Calculated properties

## Hg3MgOS3 (P3m1)
MACE-MPA-0 (machine-learned potential) results
stiffness matrix element C44: 12.00 GPa
maximum phonon frequency at Γ (simulation cell): 539.5 cm-1
energy of mixing ΔE_mix (reference states: MgHg3O4 and MgHg3S4, both in space group P3m1): 15.42 meV atom⁻¹
isotropic Poisson ratio (VRH): 0.393
polycrystalline longitudinal sound velocity: 3.332 km/s
polycrystalline shear wave velocity: 1.397 km/s